Calculated properties

We ran r2SCAN on ZrVSb (zirconium vanadium antimonide) in I4/mmm, #139 and found that its DOS near E_F (about ±0.2 eV) is 0.567 states/eV per atom, its Hill-averaged shear modulus G_H is 50.99 GPa, its Young's modulus (Voigt–Reuss–Hill average) is 135.6 GPa, its C11 is 159.9 GPa, its C12 is 111.7 GPa and its C13 is 109.4 GPa.
We ran r2SCAN on Ag5Mn2Sb in I4/mmm (on the lattice of Pd5Mn2Sb) and found that its magnetic moment is 0.00 Bohr magnetons per atom.
We ran PBEsol+D3(BJ) on Bi2InO4F in C2/m, #12 (+1.6% biaxial strain in the (001) plane, other dimensions held) and found that its strain-induced change in total energy is 6.127 meV atom⁻¹ and its average in-plane stress (tensile positive) is 4.252 GPa.
We ran evGW0@PBEsol on SiSe2 in P21/c, #14 and found that its calculated band gap is 3.99 eV. Measurements on SiSe2 (phase not stated) find a band gap of 2.4 eV.
When Zr5Se4 (zirconium selenide) in I4/m, #87 is calculated with PBEsol, the minimum optical phonon frequency ω_min at the Γ point (imaginary modes negative) is 87.42 cm-1.
When Fe4CoSe8 (iron cobalt selenide) in C2/m, #12 is calculated with r2SCAN, the mean atomic volume is 18.1 Å³ per atom.
We ran LDA on the Y-Ni-Al compound YNiAl2 in Cmcm, #63 and found that its DOS near E_F (about ±0.2 eV) is 0.473 states/eV per atom.
We ran MACE-MPA-0 (machine-learned potential) on the Ru-Co-Ni compound Ru3Co3Ni in I4mm, #107 and found that its minimum optical phonon frequency ω_min at the Γ point (imaginary modes negative) is 82.34 cm-1.